Calculations on tetragonal Mn2Pd9Zn [P4/mmm] with r2SCAN meta-GGA yield an average QTAIM charge of Mn of 0.98 e, an average QTAIM charge of Pd of -0.28 e and an average QTAIM charge of Zn of 0.57 e.

Calculations on BaMg(CO3)2 [R-3c] with r2SCAN meta-GGA yield a single-crystal elastic constant C11 of 190 GPa, a single-crystal elastic constant C12 of 72.4 GPa, a single-crystal elastic constant C13 of 48.3 GPa, a single-crystal elastic constant C33 of 74.5 GPa, a single-crystal elastic constant C44 of 13.8 GPa and a single-crystal elastic constant C14 of -7.2 GPa.

With r2SCAN+rVV10, we obtain for monoclinic TiTaSe4 [C2/m] a reflectance (λ = 450 nm) of 22 %, a reflectance (λ = 550 nm) of 33 %, a reflectance (λ = 633 nm) of 43 % and a reflectance (λ = 650 nm) of 44 %.

With r2SCAN meta-GGA, we obtain for trigonal Tc2H [P-3m1] an abs(CQ) for H of 0.0041 MHz and a highest ν_NQR(H) of 0.0031 MHz.

Calculations on orthorhombic Ta5NbW6 [Immm] with r2SCAN meta-GGA yield an absorptive part ε2 of the interband dielectric function averaged from 800 to 2500 nm of 21.

Calculations on hexagonal YPtSn [P-62m] with r2SCAN meta-GGA yield an electronic density of states at the Fermi level N(EF) of 0.30 per eV per atom.

Calculations on Li2Mn3PuS6 [C2/m] with r2SCAN meta-GGA yield a magnitude of the Mn spin magnetic moment with spin-orbit coupling of 4.29 μ_B and a magnitude of the Pu spin magnetic moment with spin-orbit coupling of 4.06 μ_B.

With r2SCAN+rVV10, we obtain for KCeBr4 [C2/m] a calculated Eg of 1.0 eV.

With r2SCAN meta-GGA, we obtain for Eu2Au2Sn5 [P21/m] a density of states at the Fermi level with spin-orbit coupling of 0.55 per eV per atom.

With r2SCAN+rVV10, we obtain for monoclinic C16H16Np [P21/c] an average volume of neptunium atoms by Bader partitioning of 18.8 Å³, an average volume of carbon atoms by Bader partitioning of 11.2 Å³ and an average volume of hydrogen atoms by Bader partitioning of 6.5 Å³.

With r2SCAN meta-GGA, we obtain for RbScO2 [P63/mmc] a me* of 0.69 m_0.

Calculations on rhombohedral Mg2CoCr3S8 [R-3m] with r2SCAN meta-GGA yield an abs(CQ) for Co of 4.98 MHz, a highest ν_NQR(Co) of 1.07 MHz, a main component Vzz of the EFG tensor at Cr of -1.39 ×10²¹ V/m², a quadrupole asymmetry parameter for chromium of 0.86, an abs(CQ) for Cr of 5.04 MHz and a highest ν_NQR(Cr) of 2.81 MHz.

Calculations on tetragonal Ba2Ir3AuSn4 [P-4m2] with r2SCAN meta-GGA yield a real part of the dielectric constant at a wavelength of 633 nm of -6.5 and an ε2 at 633 nm of 14.

Calculations on Ti2GaC [R3m] with r2SCAN meta-GGA yield a reflectance (λ = 450 nm) of 46 %, a reflectance (λ = 550 nm) of 46 %, a reflectance (λ = 633 nm) of 47 % and a reflectance (λ = 650 nm) of 47 %.

With r2SCAN meta-GGA, we obtain for orthorhombic YZr2Fe [Immm] a main component Vzz of the EFG tensor at Fe of 0.91 ×10²¹ V/m² and a quadrupole asymmetry parameter for iron of 0.86.

With r2SCAN+rVV10, we obtain for monoclinic K2SmBiSe4 [P2/m] a me*[010] of 0.19 m_0, an electron eff. mass (6° off the (100) normal) of 0.53 m_0 and a conduction-band effective mass at 6° from the c axis of 1.3 m_0.